DFT (r2SCAN) run on K6Na14ZnTl18 in Pm-3 finished: 6p orbital population per Tl atom (occupied states) = 2.2, centroid of the occupied Tl 6p PDOS (E_VBM = 0) = -1.72 eV
DFT (r2SCAN) run on Ca2(O2)F2 in C2/m finished: calculated direct gap E_g^dir = 3.94 eV